When the (010) surface of TaRuSi (Pnma) (3.8 Å film) is calculated with DFT (r2SCAN), the surface formation energy is 2.70 J m⁻².
When the (100) facet of Au$_3$Cu$_7$ (C2/m, no. 12) (film thickness 19.9 Å) is calculated with DFT (PBEsol), the surface formation energy is 1.58 J m⁻².
When the (100) facet of BaYNO (Pca2$_1$, no. 29) (film thickness 10.7 Å) is calculated with hybrid DFT (HSE06), the surface formation energy is 0.83 J m⁻².
When the (110) facet of Ca$_4$Mg (P$\bar{4}$2$_1$c, no. 114) (film thickness 9.9 Å) is calculated with DFT (PBEsol), the surface formation energy is 0.52 J m⁻².
We ran PET-OMAD-S (machine-learned potential) on the (100) facet of TaGa$_2$Al (I4/mmm, no. 139) (film thickness 3.8 Å) and found that its surface formation energy is 1.74 J m⁻².
When the (100) surface of Cu2Zn3 (Fdd2) (8.7 Å film) is calculated with HSEsol (remark: doubtful: it includes the strain energy of another functional's geometry), the surface formation energy is 1.18 J m⁻².
When the (010) facet of Ba$_4$TeI$_4$ (C2/m, no. 12) (film thickness 9.7 Å) is calculated with DFT (r2SCAN), the surface formation energy is 0.35 J m⁻².
When the (11$\bar{2}$0) facet of cesium nickel bromide (P6$_3$/mmc, no. 194) (film thickness 11.1 Å) is calculated with hybrid DFT (HSE06), the surface formation energy is 0.14 J m⁻².